free-standing HfO2 slab (parent phase: monoclinic P21/c, orientation: (001), cation layers: 6), 2×1 cell, bare, doped with 1 Si for Hf per 53 Å² cell, dopants in the outermost cation layer | LDA on r²SCAN+rVV10 geometries (remark: the same calculation in r2SCAN+rVV10 missed its lab check; includes a lasting rearrangement of the host) | energy of segregation from the middle of the slab (negative if exothermic): -2.025 eV per Si
polar o-phase (Pca21) Hf0.5Zr0.5O2 (001) film with 6 layers of metal ions and vacuum on both sides, polar axis c, Hf and Zr in alternate planes, 1×2 cell, with 2 × (OH⁻ added on the positive face and H⁺ added on the negative face), doped with 1 Si for Hf per 53 Å² cell, dopants in the outermost cation layer at the polarization's positive face | r²SCAN+rVV10 (remark: this method missed its lab check; the doped film is only metastable with the dopants in the middle) | energy of segregation from the middle of the slab (negative if exothermic): -1.275 eV per Si
a free-standing (-111) film of 6 cation layers cut from monoclinic (P21/c) ZrO2, bare, doped with 1 Si for Zr per 44 Å² cell, dopants in the second cation layer | r²SCAN on r²SCAN+rVV10 geometries (remark: the same calculation in r2SCAN+rVV10 missed its lab check) | energy of segregation from the middle of the slab (negative if exothermic): -0.044 eV per Si